Simulation summary

Task: estimate the r2SCAN+rVV10 result for a top La atom (originally bonded to 8 Cl) carrying 2 HCOO (the surface has 2 Cl fewer) on LaCl₃(10-10) (1.96 nm² cell).
Answer: Bader charge of the La atom 2.20 e, total Bader charge of the ligands -1.48 e, outward displacement of the La atom -0.07 Å, length of the La atom's shortest bond to the surface 2.90 Å and number of the La atom's remaining bonds to the surface 6

Task: estimate the r2SCAN result for Sc-site La (La(Sc)) in cubic Sc₂O₃ (on the 8a site with 6 O neighbours at a mean 2.12 Å).
Answer: Bader charge of the La atom (defect charge +2) 2.11 e